Q: What does Boltzmann equation in PBEsol give for YAB (YAl<sub>3</sub>(BO<sub>3</sub>)<sub>4</sub>) (temperature: 300)?
A: The mean lattice thermal conductivity at 300 K by the Boltzmann equation in PBEsol is 9.00 W/(m K), the lattice thermal conductivity in its worst direction at 300 K by the Boltzmann equation in PBEsol is 8.57 W/(m K), the ratio of the best direction's lattice thermal conductivity to the worst's at 300 K by the Boltzmann equation in PBEsol is 1.15, the mean width of the phonons, as a share of their frequency, at 300 K by the Boltzmann equation in PBEsol is 1.1 % and the share of the lattice thermal conductivity that is tunnelling between modes at 300 K by the Boltzmann equation in PBEsol is 7 %.
Measurements on it find a thermal conductivity of 11.891 W/(m K) (single crystal, along a).